DFT results

r2SCAN+rVV10 run on C9H9Cl3 (P-1) finished: elastic stiffness C45 = 0.3 GPa, elastic stiffness C46 = -4.2 GPa, elastic stiffness C56 = 0.5 GPa